According to r2SCAN+SOC, a (110)-oriented tetragonal Ta5Mo3 surface in P4/mmm (11.4 Å film) has a workfunction of 4.71 eV.
At the HSE06 hybrid DFT level, a (10-10)-oriented hexagonal Ag3In surface in P63/mmc (10.2 Å film) (remark: doubtful) shows a density of states within about 0.2 eV of the Fermi energy of 0.260 states/eV per atom.
At the r2SCAN meta-GGA level, a neutral Au-on-Al antisite defect in triclinic YAu8Al4 in P-1 (26-atom cell, from the pure elements) shows a defect formation energy of 0.82 eV.
At the r2SCAN0 level, P substituting for O in ScOF in Pnma (1 in 16) (remark: doubtful) shows a computed largest gap near EF of 2.887 eV.
At the DFT-LDA level, a Cd-on-Al substitution in monoclinic Ti5ZnAl2 in C2/m (1 in 8) shows a density of states within about 0.4 eV of the Fermi energy of 1.030 states/eV per atom.
At the M11-L level, neutral interstitial P in trigonal Hf4Bi2AsP in P-3m1 (32-atom cell) shows a density of states within about 0.4 eV of the Fermi energy of 0.375 states/eV per atom.
At the SOGGA level, a (001)-oriented monoclinic LaBrI2 surface in P21/m (15.0 Å film) shows a CBM depth below vacuum of 3.89 eV.
At the DFT (PBEsol) level, a (0001)-oriented hexagonal BaMg3 surface in P63/mmc (8.1 Å film) shows a specific surface energy of 0.52 J m⁻².